First-principles data

Li4Y4Se3STe4 (space group Pm) / SG4 (remark: doubtful: it includes the strain energy of another functional's geometry) / formation enthalpy: -1.42 eV per atom
Sc2InAlN4 (space group P4mm) / PET-OMat-S (machine-learned potential) / formation enthalpy: -1.12 eV per atom
CsBrF2 (space group R-3m) / DFT (PBEsol) / formation enthalpy: -1.87 eV per atom
Nb2Pb3O8 (space group R-3m) / DFT (PBEsol) / formation enthalpy: -1.98 eV per atom
Ir2Rh3Ag (space group P3m1) / optB88-vdW / formation enthalpy: 0.11 eV per atom
BiLaKCsTe4 (space group P2/m) / r2SCAN meta-GGA / formation enthalpy: -1.22 eV per atom
Ga2SbBi (space group P-4m2) / DFT (PBEsol) / formation enthalpy: -0.03 eV per atom
TiRuRhTl (space group F-43m) / PET-OMat-S (machine-learned potential) / formation enthalpy: -0.23 eV per atom
Mo2HfSi3C6 (space group P3m1) / DFT (PBEsol) / formation enthalpy: 0.17 eV per atom
Zn3Sn5 (space group Pmmm) / r2SCAN meta-GGA / formation enthalpy: 0.26 eV per atom
TaPb2O4 (space group I4/mmm) / r2SCAN meta-GGA / formation enthalpy: -1.94 eV per atom
Sn3CdS3Te (space group R3m) / DFT (PBEsol) / formation enthalpy: -0.32 eV per atom
K2PbHfSe4 (space group P2/m) / PET-OMat-S (machine-learned potential) / formation enthalpy: -1.14 eV per atom
AlZn3Sr2 (space group P-6m2) / PET-OMAD-S (machine-learned potential) / formation enthalpy: -0.20 eV per atom
CsZn2I5 (space group C2) / SCAN / formation enthalpy: -1.11 eV per atom
Co4NbLa (space group F-43m) / r2SCAN meta-GGA / formation enthalpy: 0.29 eV per atom
V3Sb2 (space group R-3m) / MACE-MPA-0 (machine-learned potential) / formation enthalpy: -0.13 eV per atom
In3AlMo2Sc (space group Cmmm), Cmmm order with 50% unlike pairs / r²SCAN+D3(BJ) (remark: doubtful: it includes the strain energy of another functional's geometry) / formation enthalpy: -0.09 eV per atom
strontium hexaboride (space group Pm-3m) / MS0 / formation enthalpy: -0.48 eV per atom; vs observed: formation enthalpy = -50.4 kcal/mol (298 K)
Al4Zn3La2Mg (space group P-4m2) / DFT (PBEsol) / formation enthalpy: -0.38 eV per atom
Ga3Sn2 (space group R-3m) / BLYP (remark: doubtful: it includes the strain energy of another functional's geometry) / formation enthalpy: 0.22 eV per atom
Zn2BaCs2Se4 (space group C2/m) / BEEF-vdW / formation enthalpy: -1.24 eV per atom
cubic perovskite KYbF3 (space group Pm-3m) / r2SCAN meta-GGA (remark: doubtful: two programs disagree under PBEsol) / formation enthalpy: -3.97 eV per atom
Hf2S3 (space group C2/m) / DFT-LDA / formation enthalpy: -1.79 eV per atom